DFT results

SnCa3Se4 [P4/mmm] (1 GPa) was studied in PBEsol, where its calculated energy gap equals 0.22 eV.

InBiS3 [Cmc21] was studied in rVV10 (remark: without LO-TO splitting), where its highest Γ-point phonon frequency equals 313 cm⁻¹.

beta-AgMgSb (+0.75% equibiaxial strain in (100)) was studied in HSE06 (remark: without LO-TO splitting), where its highest Γ-point phonon frequency equals 204 cm⁻¹.

Within PBEsol+DMFT, AlV2 [I4/mmm] is found to have a maximum long-time d-shell magnetic moment in the paramagnetic phase of 0.289 μB, a maximum equal-time d-shell moment of 1.910 μB and a quasiparticle mass enhancement of 1.347.